Pt4Pd3Al (C2/m), Cd replacing Al (CdAl), 1 in 4 by r2SCAN -> a-axis length 5.548 angstrom, lattice parameter b 5.546 angstrom, lattice parameter c 8.276 angstrom, mean dopant-site bond length (CN = 12) 2.791 angstrom, relative change in volume per atom 1.146 %